C14H12O10Pb2S2 in P21/c; r2SCAN+rVV10; enthalpy of formation: -0.58 eV per atom